Computed values

formula; space group; system; method; remark; result
SrCu2(SeO3)2Cl2; P21; -; Boltzmann equation in r2SCAN+U; -; "coherence fraction κC/κL at 300 K (r2SCAN+U, BTE) 20.00 %; mean fractional phonon linewidth ⟨Γ/ω⟩ at T = 300 K from r²SCAN+U 2.8 %"
Ti4C3S; P63/mmc; -; r2SCAN, from the Fermi surface; -; average plasma frequency 2.07 eV
ordered Sr0.25Ca0.75O; C2/m; temperature: 300; hybrid DFT (HSE06); -; "lattice contribution to the thermal conductivity at 300 K, maximum over all directions (Boltzmann transport, HSE06) 9.29 W/m·K; Tr(κL)/3 of the isotope-pure crystal at 300 K from the phonon Boltzmann equation with HSE06 7.56 W/m·K; four-phonon scattering fraction for heat-carrying phonons at 300 K (BTE, HSE06) 7.0 %; thermal-conductivity-weighted median phonon mean free path at 300 K from HSE06 BTE calculations 34.2 nm; BTE-calculated a-axis lattice thermal conductivity κL at T = 300 K at the HSE06 level 7.04 W/m·K; HSE06 phonon thermal conductivity in the b direction at 300 K from Boltzmann transport theory 9.29 W/m·K"
Bi3Sc4Te; Cmmm; -; r2SCAN+rVV10; -; "calculated density 7.35 g/cm³; decomposition energy (negative if stable) 9 meV atom⁻¹; E_coh per atom 4.34 eV atom⁻¹; DOS at EF 0.33 per eV per atom"
ScInS3; I41/amd; -; DD-RSH-CAM with spin-orbit coupling; -; computed band gap 2.86 eV
BiNaO2; C2/c; -; hybrid DFT (HSE06); -; heat of formation -1.31 eV atom⁻¹
B1 vanadium carbide; -; -; linear response in LDA; -; max. Stoner factor 0.62
S2Sc2Se; Fddd; temperature: 300, bands: hse06, carriers: holes, doping: 19; strained cells' stresses (r2SCAN); -; longitudinal modulus used as AMSET input 112 GPa
Ca4MnSe5; I-4; -; HSE06, on the structure from r2SCAN+rVV10, of the electrons alone, at long wavelengths; -; "birefringence 0.001; refr. index 1.964"
OPr2S2; P21/c; -; r2SCAN+rVV10; 4f moments left out; magnetic moment per atom 0.00 μ_B/atom
GaPSi; R3m; -; hybrid DFT (HSE06); -; computed band gap 1.64 eV
Cu2Te2Y7; Imm2; -; r2SCAN+rVV10; -; "calculated density 5.63 g/cm³; decomposition energy (negative if stable) -7 meV atom⁻¹; E_coh per atom 4.65 eV atom⁻¹; DOS at EF 0.63 per eV per atom"
RbNa7Co2O6; C2/m; -; PBEsol+DMFT at 600 K with no U on the anions; -; "photon energy at which an insulator's DMFT absorption coefficient reaches 5 μm⁻¹ 2.2 eV; DMFT absorption coefficient at 633 nm 4.4 per μm; DMFT-calculated reflectivity R at λ = 633 nm 10 %; PM-state gap in the DMFT optical-response calculation 0.6 eV; DMFT-calculated solar absorptivity of the insulator at a film thickness of 200 nm 48 %"
MnZrO3; R3c; -; r2SCAN+U; -; "calculated density 5.28 g/cm³; decomposition energy (negative if stable) 28 meV atom⁻¹"
CaPtO3; Cmcm; -; PBE0; -; heat of formation -1.65 eV atom⁻¹
Nb5W3; P4/mmm; -; DFT (r2SCAN); -; bulk elastic modulus 219 GPa
chromium gallium carbide MAX phase; P63/mmc; -; DFT (LDA); -; magnetic moment per atom 0.00 μ_B/atom
Na3V4O12; P1; -; DFT (r2SCAN); -; heat of formation -2.34 eV atom⁻¹
ordered Cd0.8Zn0.2S; R3m; -; r2SCAN+rVV10; -; "electron effective mass in the lightest direction 0.17 mₑ; maximum directional electron effective mass 0.17 mₑ; splitting between the lowest and next conduction bands at the conduction band minimum 1.24 eV; minimum CB to CB+1 separation ΔE_min around the CBM 1.00 eV; magnitude of the exchange splitting of the conduction band edge 0.00 eV; effective hole mass mh* along the direction of smallest mass 0.74 mₑ"
Li2SeO4; R-3; -; DFT (r2SCAN); -; "r2SCAN phonon thermal conductivity in the a direction at 300 K from Boltzmann transport theory 3.51 W/m·K; κL along b at 300 K (r2SCAN, phonon BTE) 3.51 W/m·K; c-axis lattice thermal conductivity at 300 K from the Boltzmann transport equation with r2SCAN 5.61 W/m·K; mean free path above which phonons carry half of the heat at 300 K (Boltzmann transport, r²SCAN) 45.8 nm; isotopically pure average lattice thermal conductivity at 300 K (r2SCAN, BTE) 4.24 W/m·K; Γ_4ph/Γ_total of heat-carrying phonons at 300 K (r2SCAN, BTE) 15.5 %"
CuCdAlS3; C222; carriers: holes; HSE06 with spin-orbit coupling where it matters, at 300 K; -; hole density-of-states effective mass (HSE06) 3.12 mₑ
Co5Ga4Mn; R-3m; double counting: fixed, bands: r2scan, kelvin: 600; r2SCAN+DMFT at 600 K with a fixed double counting, paramagnetic, with an assumed rate for phonons; sensitive to the assumed scattering; thermoelectric power calculated within DMFT at 600 K -14.2 μV K⁻¹
C11b CuZr2; -; -; DFT (r2SCAN); -; "calculated density 7.05 g/cm³; decomposition energy (negative if stable) -25 meV atom⁻¹; E_coh per atom 5.22 eV atom⁻¹; DOS at EF 0.53 per eV per atom"
As2O6Sr; P-31m; -; DFT (r2SCAN); -; V/N 12.5 Å3/atom